First-principles data

formula, case, functional, remark, result
the reaction NHN* → NH* + N* on Mo(321), -, harmonic transition-state theory on r²SCAN+rVV10//rev-vdW-DF2, the same calculation in rev-vdW-DF2 missed its lab check on barriers, "200 °C forward rate constant, log10(k/s⁻¹) 12.8; 300 °C forward rate constant, log10(k/s⁻¹) 12.9; 400 °C forward rate constant, log10(k/s⁻¹) 12.9; common logarithm of the rate constant of the back reaction in s⁻¹ per site, at 300 °C and unit coverages -8.7"
CH3CH2I* → CH3CHI* + H* on Ir(111), -, harmonic transition-state theory on RPBE//rev-vdW-DF2, a reactant or product has no intact minimum, "200 °C forward rate constant, log10(k/s⁻¹) 2.8; 300 °C forward rate constant, log10(k/s⁻¹) 4.4; 400 °C forward rate constant, log10(k/s⁻¹) 5.6; log10 of the reaction probability per gas-surface collision at 300 °C -10.9"
the reaction Rh(CH2CHCH2)(CO)2* + O* → Rh(CH2CHCH)(CO)2* + OH* on Rh(111), -, harmonic transition-state theory on r²SCAN+rVV10//rev-vdW-DF2, the same calculation in rev-vdW-DF2 missed its lab check on barriers; the slab's lower magnetic state isn't used, "log10(k_f/s⁻¹) at 200 °C, per site at unit coverages -0.8; log10(k_f/s⁻¹) at 300 °C, per site at unit coverages 1.5; log10(k_f/s⁻¹) at 400 °C, per site at unit coverages 3.2; common logarithm of the rate constant of the back reaction in s⁻¹ per site, at 300 °C and unit coverages 1.1"
the reaction Ru(CH2CHCH2)2(cod)* + O* → Ru(cyclo[CCH2CH2CHCHCH2CH2CH])(CH2CHCH2)2* + OH* on Ru(0001), "cod: 1,5-cyclooctadiene", harmonic transition-state theory on RPBE//rev-vdW-DF2, -, "log10(k_f/s⁻¹) at 200 °C, per site at unit coverages -5.3; log10(k_f/s⁻¹) at 300 °C, per site at unit coverages -2.1; log10(k_f/s⁻¹) at 400 °C, per site at unit coverages 0.1; common logarithm of the rate constant of the back reaction in s⁻¹ per site, at 300 °C and unit coverages -6.1"
SiH2Br* dissociation to SiHBr* and H* on C54-phase TiSi2(131) with mixed Si/Ti termination (indexed with a < b < c), -, harmonic transition-state theory on optB88-vdW//rev-vdW-DF2, "the same calculation in rev-vdW-DF2 missed its lab check on barriers; the barrier may be too low, as DFT didn't follow the whole path", "200 °C forward rate constant, log10(k/s⁻¹) 8.6; 300 °C forward rate constant, log10(k/s⁻¹) 9.4; 400 °C forward rate constant, log10(k/s⁻¹) 10.0; common logarithm of the rate constant of the back reaction in s⁻¹ per site, at 300 °C and unit coverages 8.0"
dissociation of adsorbed CH2CH into adsorbed C2H2 and an adsorbed H atom on Al-terminated γ-TiAl(110), -, harmonic transition-state theory on optB88-vdW//rev-vdW-DF2, the same calculation in rev-vdW-DF2 missed its lab check on barriers, "200 °C forward rate constant, log10(k/s⁻¹) 10.2; 300 °C forward rate constant, log10(k/s⁻¹) 10.7; 400 °C forward rate constant, log10(k/s⁻¹) 11.1; common logarithm of the rate constant of the back reaction in s⁻¹ per site, at 300 °C and unit coverages 4.6"
SiH4 + Cl → SiH3 + HCl reaction with all species adsorbed on Ni/Si-terminated NiSi(111), -, harmonic transition-state theory on RPBE//rev-vdW-DF2, DFT didn't follow the whole path, "log10(k_f/s⁻¹) at 200 °C, per site at unit coverages -3.3; log10(k_f/s⁻¹) at 300 °C, per site at unit coverages -0.8; log10(k_f/s⁻¹) at 400 °C, per site at unit coverages 0.9; common logarithm of the rate constant of the back reaction in s⁻¹ per site, at 300 °C and unit coverages 4.6"
RhCl2 + H → RhCl + HCl reaction with all species adsorbed on Al/Rh-terminated RhAl(110), -, harmonic transition-state theory on rev-vdW-DF2, "this method missed its lab check on barriers; only an estimate, as no saddle converged", "log10(k_f/s⁻¹) at 200 °C, per site at unit coverages -4.4; log10(k_f/s⁻¹) at 300 °C, per site at unit coverages -1.1; log10(k_f/s⁻¹) at 400 °C, per site at unit coverages 1.2; common logarithm of the rate constant of the back reaction in s⁻¹ per site, at 300 °C and unit coverages 12.2"
the reaction cyclo[CH(SiCl)CHCHCHCH]* → (Cp)* + SiCl* on Si-terminated CoSi2(111), -, harmonic transition-state theory on r²SCAN+rVV10//rev-vdW-DF2, the same calculation in rev-vdW-DF2 missed its lab check on barriers, "200 °C forward rate constant, log10(k/s⁻¹) 5.1; 300 °C forward rate constant, log10(k/s⁻¹) 6.6; 400 °C forward rate constant, log10(k/s⁻¹) 7.7; common logarithm of the rate constant of the back reaction in s⁻¹ per site, at 300 °C and unit coverages 2.8"
decomposition of Pt(CH3)* to Pt* + CH3* over silicon-terminated PtSi(011) (indexed with b < a < c), -, harmonic transition-state theory on r²SCAN+rVV10//rev-vdW-DF2, "the same calculation in rev-vdW-DF2 missed its lab check on barriers; the barrier may be too low, as DFT didn't follow the whole path; an earlier saddle may be higher", "200 °C forward rate constant, log10(k/s⁻¹) 8.4; 300 °C forward rate constant, log10(k/s⁻¹) 9.0; 400 °C forward rate constant, log10(k/s⁻¹) 9.4; common logarithm of the rate constant of the back reaction in s⁻¹ per site, at 300 °C and unit coverages 4.4"
breakdown of Al(CH3)3 already adsorbed on nickel (111) into Al(CH3)2* and CH3*, -, harmonic transition-state theory on r²SCAN+rVV10//rev-vdW-DF2, "the same calculation in rev-vdW-DF2 missed its lab check on barriers; it probably has a faster way to split; no saddle, as the path falls straight to the products", "200 °C forward rate constant, log10(k/s⁻¹) 12.9; 300 °C forward rate constant, log10(k/s⁻¹) 12.8; 400 °C forward rate constant, log10(k/s⁻¹) 12.6; common logarithm of the rate constant of the back reaction in s⁻¹ per site, at 300 °C and unit coverages 9.4; log10 of the reaction probability per gas-surface collision at 300 °C 0.0"
the reaction SiClOH* → OH* + SiCl* on Si-terminated hexagonal MoSi2(10-11), -, harmonic transition-state theory on optB88-vdW//rev-vdW-DF2, the same calculation in rev-vdW-DF2 missed its lab check on barriers, "200 °C forward rate constant, log10(k/s⁻¹) 10.5; 300 °C forward rate constant, log10(k/s⁻¹) 10.9; 400 °C forward rate constant, log10(k/s⁻¹) 11.2; common logarithm of the rate constant of the back reaction in s⁻¹ per site, at 300 °C and unit coverages 8.5"
the reaction Al(acac)(CH3)* → Al(acac)* + CH3* on Cu(111), acac: acetylacetonate, harmonic transition-state theory on RPBE//rev-vdW-DF2, -, "200 °C forward rate constant, log10(k/s⁻¹) 1.1; 300 °C forward rate constant, log10(k/s⁻¹) 3.0; 400 °C forward rate constant, log10(k/s⁻¹) 4.4; common logarithm of the rate constant of the back reaction in s⁻¹ per site, at 300 °C and unit coverages 10.2"